Compound, Case, Theory, Remark, Result
Si–N bond-breaking reaction between H3PO4 and Si(NH2)2(OH)-NHSiH3 (silicon nitride in the cluster approximation) under aqueous conditions, "2 extra explicit H2O, [etchant] = 1 M, associative pathway", PBE0-D3(BJ)/SMD//B3LYP-D4, this method missed its lab check, "Gibbs energy of the reactant complex relative to the separated reactants (25 °C) -31.7 kJ/mol; Gibbs energy of the first transition state relative to the separated reactants (Si-O forms and H transfer, 25 °C) 1.4 kJ/mol; Gibbs energy of the first intermediate relative to the separated reactants (adduct, 25 °C) -66.8 kJ/mol; Gibbs energy of the second transition state relative to the separated reactants (Si-O forms, 25 °C) -26.2 kJ/mol; Gibbs energy of the second intermediate relative to the separated reactants (adduct, 25 °C) -42.6 kJ/mol; Gibbs energy of the third transition state relative to the separated reactants (2 H transfers, 25 °C) -28.7 kJ/mol"
aqueous cleavage of the Si-H bond of SiH(NH2)2-H (a cluster model of hydrogen-rich nitride or polysilazane) by HF, "3 extra explicit H2O, [etchant] = 1 M, associative pathway", ωB97M-V/C-PCM//B3LYP-D4, this method missed its lab check, "Gibbs energy of the reactant complex relative to the separated reactants (25 °C) 13.1 kJ/mol; Gibbs energy of the first transition state relative to the separated reactants (Si-F forms, 25 °C) 23.6 kJ/mol; Gibbs energy of the first intermediate relative to the separated reactants (adduct, 25 °C) -43.4 kJ/mol; Gibbs energy of the second transition state relative to the separated reactants (Si-O forms and 2 H transfers, 25 °C) 25.9 kJ/mol; Gibbs energy of the second intermediate relative to the separated reactants (adduct, 25 °C) -70.1 kJ/mol; Gibbs energy of the third transition state relative to the separated reactants (Si-H breaks and H transfer, 25 °C) 18.1 kJ/mol"
the aqueous cleavage of the Si-H bond of Si(OSiH3)(SiH3)2-H (a cluster model of silicon's native oxide) by water (helped by H3PO4), "3 further explicit waters, etchant at 1 mol/L, associative path", PBE0-D3(BJ)/SMD//B3LYP-D4, this method missed its lab check, "Gibbs energy of the reactant complex relative to the separated reactants (25 °C) 20.0 kJ/mol; Gibbs energy of the first transition state relative to the separated reactants (Si-O forms, 25 °C) 86.6 kJ/mol; Gibbs energy of the first intermediate relative to the separated reactants (adduct, 25 °C) 76.5 kJ/mol; Gibbs energy of the second intermediate relative to the separated reactants (adduct, 25 °C) 85.6 kJ/mol; Gibbs energy of the third transition state relative to the separated reactants (Si-H breaks and 2 H transfers, 25 °C) 92.4 kJ/mol; Gibbs energy of the product complex relative to the separated reactants (25 °C) -38.5 kJ/mol"
rupture of the silicon–oxygen bond of the low-k organosilicate model compound Si(CH3)(OH)2-OSiH3 by the OH⁻ anion in an aqueous medium, "microsolvated with 1 extra H2O, 1 mol·L⁻¹ etchant, associative (via adduct)", r2SCAN-D4/SMD//B3LYP-D4, "this method missed its lab check; with so few waters the separated reactants lie too high, so the etchant seems too reactive", "Gibbs energy of the reactant complex relative to the separated reactants (25 °C) -30.3 kJ/mol; Gibbs energy of the first transition state relative to the separated reactants (Si-O forms and H transfer, 25 °C) 24.1 kJ/mol; Gibbs energy of the intermediate relative to the separated reactants (adduct, 25 °C) 1.8 kJ/mol; Gibbs energy of the second transition state relative to the separated reactants (Si-O breaks, 25 °C) 5.4 kJ/mol; Gibbs energy of the product complex relative to the separated reactants (25 °C) -37.4 kJ/mol"
the aqueous cleavage of the Si-C bond of Si(OH)2-CH2 in the ring Si(OH)2CH2(SiH2CH2) (a cluster model of SiC or SiCO) by acid hydrolysis with H3O⁺, "3 further explicit waters, etchant at 1 mol/L, direct path with no adduct", r2SCAN-D4/SMD//B3LYP-D4, "this method missed its lab check; probably too high, as the hydronium must stay beside the bond", "Gibbs energy of the reactant complex relative to the separated reactants (25 °C) 28.2 kJ/mol; Gibbs energy of the transition state relative to the separated reactants (Si-O forms, Si-C breaks and H transfer, 25 °C) 98.1 kJ/mol; Gibbs energy of the product complex relative to the separated reactants (25 °C) -133.5 kJ/mol"
hydrolytic cleavage of the indium–arsenic bond of the InAs model compound In(OH)2(H2O)-AsH2 by H3O⁺ in aqueous acid, "hydrolysis reaction, 6 additional explicit waters, etchant concentration 1 mol/L", PBE0-D3(BJ)/SMD//B3LYP-D4, this method missed its lab check; includes the metal's uptake of water; the metal may hold too few waters, "Gibbs energy of the reactant complex relative to the separated reactants (25 °C) -49.8 kJ/mol; Gibbs energy of the first transition state relative to the separated reactants (3 H transfers, 25 °C) 34.0 kJ/mol; Gibbs energy of the intermediate relative to the separated reactants (with the bond whole and no new group other than water on the metal, 25 °C) -5.6 kJ/mol; Gibbs energy of the product complex relative to the separated reactants (25 °C) 3.2 kJ/mol"
aqueous H2O2–F⁻ oxidation of the Si–Si bond of SiH2F–SiH3 as a molecular model of silicon, "+3 explicit H2O, [preassociated etchant] = 1 M, stepwise oxidation", PBE0-D3(BJ)/SMD//B3LYP-D4, this method missed its lab check, "Gibbs energy of the reactant complex relative to the separated reactants (25 °C) 14.3 kJ/mol; Gibbs energy of the intermediate relative to the separated reactants (adduct, 25 °C) 14.0 kJ/mol; Gibbs energy of the second transition state relative to the separated reactants (Si-O forms, Si-Si breaks, O-O breaks and 2 H transfers, 25 °C) 40.1 kJ/mol; Gibbs energy of the product complex relative to the separated reactants (25 °C) -517.2 kJ/mol"
aqueous-phase oxidation by H2O2 of the Si-H bond in silicon modeled as a Si(SiH3)3-H cluster, "4 additional explicit water molecules, 1 M etchant, stepwise oxidation", ωB97M-V/SMD//B3LYP-D4, this method missed its lab check, "Gibbs energy of the reactant complex relative to the separated reactants (25 °C) 29.5 kJ/mol; Gibbs energy of the first transition state relative to the separated reactants (Si-O forms and H transfer, 25 °C) 111.8 kJ/mol; Gibbs energy of the intermediate relative to the separated reactants (adduct, 25 °C) 106.3 kJ/mol; Gibbs energy of the second transition state relative to the separated reactants (H-O forms, Si-H breaks and O-O breaks, 25 °C) 145.9 kJ/mol; Gibbs energy of the product complex relative to the separated reactants (25 °C) -376.8 kJ/mol"
aqueous cleavage of the Si-As bond of SiH2(OH)-AsH2 (a cluster model of arsenic-doped silicon) by acid hydrolysis with H3O⁺, "3 extra explicit H2O, [etchant] = 1 M, associative pathway", ωB97M-V/SMD//B3LYP-D4, "this method missed its lab check; probably too high, as the hydronium must stay beside the bond", "Gibbs energy of the reactant complex relative to the separated reactants (25 °C) 32.4 kJ/mol; Gibbs energy of the first transition state relative to the separated reactants (2 H transfers, 25 °C) 87.9 kJ/mol; Gibbs energy of the first intermediate relative to the separated reactants (with the bond whole, 25 °C) 64.0 kJ/mol; Gibbs energy of the second intermediate relative to the separated reactants (adduct, 25 °C) 35.2 kJ/mol; Gibbs energy of the product complex relative to the separated reactants (25 °C) -28.6 kJ/mol"
oxidation by aqueous H2O2 plus HCl of the Si-Si back bond of SiH2-Si on an edge of an H-capped Si10 cluster ((100) model), one-step oxidation by 1 molar preassociated etchant with 3 added explicit waters, ωB97M-V/SMD//B3LYP-D4, this method missed its lab check, "Gibbs energy of the reactant complex relative to the separated reactants (25 °C) 27.5 kJ/mol; Gibbs energy of the transition state relative to the separated reactants (2 Si-O bonds form, Si-Si breaks, O-O breaks and 2 H transfers, 25 °C) 130.4 kJ/mol; Gibbs energy of the product complex relative to the separated reactants (25 °C) -448.3 kJ/mol"
"rupture of the Al-N linkage in the Al(NH2)2(NH3)-NHAl(NH2)2(NH3) cluster (a model of AlN) by H2O2 with its O-O bond intact, in water", "1 M etchant, 3 more waters treated explicitly, bond from the metal to the incoming group forms first", r2SCAN-D4/SMD//B3LYP-D4, "this method missed its lab check; includes the metal's uptake of water; the metal may hold too few waters; forms with a further bridge, which can be much lower, were left out", "Gibbs energy of the reactant complex relative to the separated reactants (25 °C) -236.5 kJ/mol; Gibbs energy of the first transition state relative to the separated reactants (Al-O forms, 25 °C) -198.1 kJ/mol; Gibbs energy of the intermediate relative to the separated reactants (with the bond whole and a new group other than water on the metal, 25 °C) -247.8 kJ/mol; Gibbs energy of the second transition state relative to the separated reactants (Al-N breaks, 25 °C) -202.8 kJ/mol; Gibbs energy of the product complex relative to the separated reactants (25 °C) -251.0 kJ/mol"
Zr-N bond breaking by aqueous HCl etchant on surface-oxidized Zr nitride (surface cluster model ZrF3-NH2), "pathway with the new ligand coordinating to the metal first, 3 additional explicit waters, preformed etchant complex at 1 mol/L", DLPNO-CCSD(T)/CBS//B3LYP-D4 plus ωB97M-V/SMD solvation, this method missed its lab check; includes the metal's uptake of water; the metal may hold too few waters, "Gibbs energy of the reactant complex relative to the separated reactants (25 °C) -175.3 kJ/mol; Gibbs energy of the first transition state relative to the separated reactants (Zr-Cl forms, 25 °C) -146.4 kJ/mol; Gibbs energy of the intermediate relative to the separated reactants (with the bond whole and a new group other than water on the metal, 25 °C) -177.0 kJ/mol; Gibbs energy of the second transition state relative to the separated reactants (Zr-N breaks and H transfer, 25 °C) -133.5 kJ/mol; Gibbs energy of the product complex relative to the separated reactants (25 °C) -188.9 kJ/mol"
NH3-promoted Si–N hydrolysis of the silicon nitride model cluster Si(NHSiH3)2(NH2)-NH2 in water, "3 extra explicit H2O, [etchant] = 1 M, associative pathway", ωB97M-V/C-PCM//B3LYP-D4, this method missed its lab check, "Gibbs energy of the reactant complex relative to the separated reactants (25 °C) 31.3 kJ/mol; Gibbs energy of the first transition state relative to the separated reactants (Si-O forms and H transfer, 25 °C) 79.5 kJ/mol; Gibbs energy of the first intermediate relative to the separated reactants (adduct, 25 °C) 77.3 kJ/mol; Gibbs energy of the second intermediate relative to the separated reactants (adduct, 25 °C) 13.6 kJ/mol; Gibbs energy of the product complex relative to the separated reactants (25 °C) -27.5 kJ/mol"
the aqueous cleavage of the In-N bond of InF2(H2O)-NHIn(OH)2(H2O) (a cluster model of InN) by HF2⁻, "3 further explicit waters, etchant at 1 mol/L, a path on which the metal first binds the new group", ωB97M-V/C-PCM//B3LYP-D4, "this method missed its lab check; includes the metal's uptake of water; the metal may hold too few waters; forms with a further bridge, which can be much lower, were left out", "Gibbs energy of the reactant complex relative to the separated reactants (25 °C) -89.3 kJ/mol; Gibbs energy of the first transition state relative to the separated reactants (In-F forms and In-O breaks, 25 °C) -68.4 kJ/mol; Gibbs energy of the intermediate relative to the separated reactants (with the bond whole and a new group other than water on the metal, 25 °C) -108.8 kJ/mol; Gibbs energy of the second transition state relative to the separated reactants (In-N breaks and H transfer, 25 °C) -38.5 kJ/mol; Gibbs energy of the product complex relative to the separated reactants (25 °C) -130.8 kJ/mol"
HF attack on a Ga(OH)F(H2O)-NHGa(OH)2(H2O) cluster representing GaN with Ga–N bond rupture in aqueous medium, "1 M etchant, 3 more waters treated explicitly, bond from the metal to the incoming group forms first", LC-ωPBE-D3(BJ)/SMD//B3LYP-D4, "this method missed its lab check; includes the metal's uptake of water; the metal may hold too few waters; forms with a further bridge, which can be much lower, were left out", "Gibbs energy of the reactant complex relative to the separated reactants (25 °C) -9.5 kJ/mol; Gibbs energy of the first transition state relative to the separated reactants (Ga-F forms, 25 °C) 10.4 kJ/mol; Gibbs energy of the intermediate relative to the separated reactants (with the bond whole and a new group other than water on the metal, 25 °C) -18.1 kJ/mol; Gibbs energy of the second transition state relative to the separated reactants (Ga-N breaks, 25 °C) 47.7 kJ/mol; Gibbs energy of the product complex relative to the separated reactants (25 °C) -32.9 kJ/mol"
hydrolytic cleavage of the aluminum–nitrogen bond of the AlN model compound Al(OH)F(H2O)-NHAl(OH)2(H2O) by H3O⁺ in aqueous acid, "hydrolysis reaction, 3 additional explicit waters, etchant concentration 1 mol/L", ωB97M-V/C-PCM//B3LYP-D4, "this method missed its lab check; includes the metal's uptake of water; the metal may hold too few waters; forms with a further bridge, which can be much lower, were left out", "Gibbs energy of the reactant complex relative to the separated reactants (25 °C) -56.2 kJ/mol; Gibbs energy of the transition state relative to the separated reactants (Al-N breaks and H transfer, 25 °C) 24.7 kJ/mol; Gibbs energy of the product complex relative to the separated reactants (25 °C) -110.0 kJ/mol"